{"formula": "InB4P5", "sg": "Imm2", "xc": "SevenNet-0 (machine-learned potential)", "formation energy per atom [eV atom⁻¹]": -0.22}